Calculated properties

At the a thermal average over PBEsol's bands (fitted to HSE06's) level, Ag2GaAlS4 (space group I-4) shows an electron conductivity effective mass (HSE06) of 0.232 m_0.
According to PBEsol, with HSE06's band energies, Be2Ge2As3P (space group C2) has a hole mobility μh along the most favorable axis, calculated with full matrix elements of 1300 cm2/V·s, a thermopower magnitude at a hole density of 10¹⁸ cm⁻³ from the same model of 330 μV K⁻¹, a hole DOS effective mass from the HSE06 band structure of 0.37 m_0, a weighted electron mobility μ(m*_DOS/me)^(3/2) of 170 cm2/V·s, a μ(m*_DOS/m0)^(3/2) for holes of 190 cm2/V·s and a μ_amb of 605 cm2/V·s.
According to r2SCAN+rVV10, Li4F3 (space group R-3m) has a bulk modulus B0 of 53 GPa.
At the strained cells' stresses (r2SCAN) level, LiSbTeO6 (space group P-31c) shows a longitudinal modulus CL as entered in AMSET of 122 GPa.
At the HSE06+D3 level, lanthanum vanadate (space group P2_1/c) shows a formation energy per atom of -3.12 eV/atom.
At the r2SCAN level, the (0001) facet of δ-tungsten mononitride (space group P-6m2) shows a work function Φ of 5.97 eV. In experiments on WN (phase not stated), the work function is 5 eV (capacitor top electrode material).
According to r2SCAN, thulium vanadate (space group I4_1/amd) has an electronic dielectric permittivity εel (r2SCAN meta-GGA) of 4.02.
According to r2SCAN, quasi-harmonic to first order, Ba3CrN3 (space group P6_3/m) has a direction-averaged linear expansion coefficient αL(300 K) computed with the r2SCAN functional of 11.8 10⁻⁶/K, an average linear thermal expansion coefficient from 300 to 1000 K calculated with r2SCAN of 11.99 10⁻⁶/K, an average Grüneisen parameter at 300 K (r2SCAN) of 0.65 and an isochoric temperature derivative of pressure at 300 K from r2SCAN of 0.97 MPa/K.
According to an optimally tuned hybrid (PBE-based, with a spin-orbit correction), Zn2SnSe4 (space group I-42m) has a theoretical energy difference ΔEg between the smallest direct and fundamental band gaps using the optimally tuned (OT) hybrid of 0.00 eV.
At the HSE06 level, Al2CS (space group R-3m) shows a theoretical minimum direct band gap of 2.96 eV.
According to r2SCAN, TaCo2B2 (space group I4/mmm) has a density ρ of 11.23 g cm⁻³, a decomposition energy ΔEd (compound minus competing phases) of 4 meV/atom, an atomization energy per atom of 6.46 eV/atom and an electronic density of states at the Fermi level N(EF) of 0.49 per eV per atom.
According to r2SCAN, the (021) facet of La2Rh2Sn (space group C2/c) has a γ_surf of 0.99 J/m2.
At the r2SCAN+rVV10 level, Y3Au3Sb4 (space group I-43d) shows a bulk modulus B0 of 90 GPa.
At the PBEsol, with HSE06's band energies level, cubic cadmium telluride (carriers: both) shows a mobility of electrons along the most favourable axis, calculated with full matrix elements of 1700 cm2/V·s, a weighted electron mobility μ(m*_DOS/me)^(3/2) of 48 cm2/V·s, a momentum relaxation time τm of electrons of 97 fs, an absolute value of the Seebeck coefficient S at n = 10¹⁸ cm⁻³ (n-type, same model) of 190 μV K⁻¹, an acoustic phonon contribution to electron resistivity (to the nearest 5%) of 0.00 % and a HSE06 electron DOS effective mass of 0.09 m_0.
According to r2SCAN, Zr5NbC6 (space group C2/m) has an electrical resistivity due to phonon scattering at 300 K in the direction of highest conductivity, calculated with r²SCAN of 19.49 μΩ cm.
According to r2SCAN, Nd2Pt4Al3 (space group Cmce) (remark: 4f moments left out) has a magnetic moment per atom of 0.00 μB/atom.